formula  symmetry  system  functional  remark  result  expt.
SnS2  R-3m  sheet, 1 layer  rVV10  -  calculated band gap 1.43 eV  SnS2 (P-3m1): band gap 2.27 eV (monolayer)
Ge7S3SeTe3  P1, no. 1  -  BEEF-vdW  doubtful: it relaxed to a cell whose proportions differ from the given one's by over 8%  calculated E_LUMO − E_HOMO 0.147 eV  -
Mn2Si3Ge  Amm2, no. 38  -  PBEsol+DMFT  -  largest lasting magnetic moment of any d shell in the paramagnetic regime 0.924 μB; highest instantaneous on-site magnetic moment of the d electrons 1.988 μB  -
Mn4Al3  I4/mmm  -  HSE06  -  density of states within about 0.2 eV of the Fermi energy 0.521 states/eV per atom  -
Sc2S3  Fddd  (010) surface, 10.3 Å film  r2SCAN  -  ionization potential 5.83 eV  -
Y2Se2Te  Immm  -  r2SCAN  -  unit-cell edge length a 4.245 Å; cell parameter along the b axis 5.645 Å; unit cell dimension c 13.45 Å  -
CrRh2Te4  C2/m  -  PBEsol  -  density of states within about 0.2 eV of the Fermi energy 0.665 states/eV per atom; degree of spin polarisation around E_F 1.02 %; largest on-site spin moment 2.870 μB  -
MgSiPAs  -  film with its surfaces parallel to the (010) planes, thickness ≈ 8 Å, indexed as {110} in the underlying tetragonal cell  r2SCAN  -  calculated min. direct gap 1.139 eV  -
MgSc4Al5  P4/mmm  (101) surface, 9.3 Å film  HSE06  -  calculated band gap 0.00 eV  -
Ta9Pd26Si  I4/mmm, no. 139  -  MS-B86bl  -  density of states within about 0.4 eV of the Fermi energy 0.388 states/eV per atom  -
Ti4NiAg  P4/mmm, no. 123  -  optPBE-vdW  -  average volume per atom 16.1 Å³/atom  -
Fe2PtNi  I4/mmm, no. 139  (100)-oriented surface, 5.5 Å thick film  PBEsol  -  net spin moment 1.75 Bohr magnetons per atom  -
infinite-layer BaCuO2  -  neutral Cu vacancy (V_Cu), 32-atom supercell  GAM  -  density of states within about 0.4 eV of the Fermi energy 0.609 states/eV per atom  -
Pt2Se3Te  P1, no. 1  -  rev-vdW-DF2  -  density of states within about 0.4 eV of the Fermi energy 0.302 states/eV per atom  -
Ga3Al3PAs5  P1, no. 1  neutral As vacancy (V_As) (site 1 of 5), 24-atom supercell, referenced to the pure elements  MS2  doubtful: it includes the strain energy of another functional's geometry  E_form 3.60 eV  -
Cu3Au-type TiIr3  -  Ta on the Ti site (Ta_Ti), 1 out of 8  r2SCAN  -  unit-cell edge length a 3.857 Å; ⟨d_NN⟩ (dopant site, 12-fold coordination) 2.737 Å; change in average atomic volume 0.491 %  -